Calculated properties

[r2SCAN+rVV10] (101) face of α-cristobalite (SiO2) bearing 4.9 chlorine atoms per square nanometer, bis(ethylbenzene)molybdenum adsorbed, 1.63 nm² surface unit cell (remark: not checked against measurements): molecular E_ads, negative for exothermic adsorption = -0.64 eV
[optB88-vdW//r2SCAN+rVV10] bare ruthenium(0001), tetrakis(dimethylamido)hafnium adsorbed on a full inhibitor layer of 1,3-diisopropylimidazol-2-ylidene (bound by IiPr → C9H15N2* + ½ H2; 1.9 per nm²), 1.57 nm² surface unit cell (remark: not checked against measurements): molecular E_ads, negative for exothermic adsorption = -0.95 eV
[r2SCAN+rVV10] TiN(111) capped by 1 ML O in the next-layer N positions, with one in three O bearing H, H2 adsorbed on a full inhibitor layer of trimethoxy(propyl)silane (bound by Si(nPr)(OMe)3 + H* → SiC5H13O2* + CH4O; 1.8 per nm²), 1.62 nm² surface unit cell (remark: this method missed its lab check on layers' densities and losses): molecular E_ads, negative for exothermic adsorption = -0.12 eV
[rev-vdW-DF2//r2SCAN+rVV10] β-Si3N4(0001) with 6.0 OH and 6.0 NH per nm², carrying the product of O-H* + Mo(NMe2)4 → O-Mo(NMe2)3* + HNMe2, H2 adsorbed, 1.50 nm² surface unit cell (remark: not checked against measurements; a bond of the adsorbed molecule is much longer than in the gas; the precursor's own reaction is doubtful; the slab has a lower form): molecular E_ads, negative for exothermic adsorption = 0.00 eV
[ωB97M-V//r2SCAN+rVV10] amorphous HfO2 bearing 6.7 fluorine atoms per square nanometer, tricarbonyl(trimethylenemethane)ruthenium adsorbed, 1.19 nm² surface unit cell (remark: not checked against measurements; one patch of a glass that a learned potential made; the slab has a lower form): molecular E_ads, negative for exothermic adsorption = -1.09 eV
[rev-vdW-DF2//r2SCAN+rVV10] bare NiAl(110), (cyclopentadienyl)tris(dimethylamido)hafnium adsorbed, 0.92 nm² cell (remark: not checked against measurements; crowded by its periodic images): molecular E_ads, negative for exothermic adsorption = -1.26 eV
[rev-vdW-DF2//r2SCAN+rVV10] OH-terminated hexagonal La2O3(0001) at a coverage of 10.0 OH nm⁻², MoO2Cl2 adsorbed on a full inhibitor layer of butanethiol (bound by BuSH + OH* → C4H9S* + H2O; 5.8 per nm²), 1.20 nm² surface unit cell (remark: not checked against measurements; the slab has a lower form; the surface has many forms, and lower ones may exist): molecular E_ads, negative for exothermic adsorption = -0.24 eV
[HSE06-D3(BJ)//r2SCAN+rVV10] amorphous MoO3 with 4.1 OH per nm² (a model of molybdenum's native oxide), carrying the product of O-H* + Ru(dmpd)2 → O-Ru(dmpd)* + Hdmpd, H2 adsorbed, 1.46 nm² cell (remark: not checked against measurements; one patch of a glass that a learned potential made; the precursor's own reaction is doubtful): molecular E_ads, negative for exothermic adsorption = -0.17 eV